Simulation summary

r²SCAN run on low-density non-crystalline InGaZnO4 (mass density 5.24 g/cm³), O atom (bonded to 1 In, 1 Ga and 1 Zn; 2.75 Å from the defect) at an O vacancy holding one H (charge -1; as H on metal; the missing O was bonded to 2 In, 1 Ga and 1 Zn; nearest metals Zn at 1.8 Å, Ga at 1.9 Å, In at 2.0 Å, In at 2.6 Å and In at 3.8 Å) (remark: not checked against measurements; a learned potential made the glass; it may ionize in a larger cell; metals trap two of the electrons, and in HSE06 such forms are almost never as stable as charge +1; without the cell's charged background, about 0.2 eV higher per unit of positive charge; with the core hole its sign may differ) finished: O 1s XPS binding energy shift (initial-state approximation) referenced to the mean of all O sites in the defect-free film = -0.25 eV, defect-induced initial-state shift in the O 1s binding energy of the same atom = -0.07 eV